First-principles data

- Si: silicon with 2 Pt and 2 H added, structure 5ea0c3: PBEsol E_rel (start = 0) 0.23 eV
- WS2: monolayer WS2 with 3 S removed, structure b2903f: PBEsol E_rel (start = 0) -0.27 eV
- TiN: the TiN(001) surface with 1 Al and 2 H added, structure 34027d: PBEsol E_rel (start = 0) -4.38 eV
- GaN: GaN with 1 C, 1 Mg and 1 H added, and 1 Ga and 1 N removed, in charge state −1, structure 4cb7c2: r²SCAN E_rel (start = 0) -0.70 eV
- Al2O3: α-Al2O3 with 1 Ga and 1 O added, and 1 Al removed, structure 7eda8c: PBEsol E_rel (start = 0) -0.38 eV
- HfO2: monoclinic HfO2 with 2 N added and 1 O removed, in charge state −2, structure f51c13: PBEsol E_rel (start = 0) -2.52 eV
- SiC: 4H-SiC with 2 Al and 1 C added, and 3 Si removed, in charge state −2, structure 73a16c: PBEsol E_rel (start = 0) 0.11 eV
- AlN: AlN with 1 C added, and 1 Al and 2 N removed, in charge state +1, structure 67b14a: PBEsol E_rel (start = 0) -3.91 eV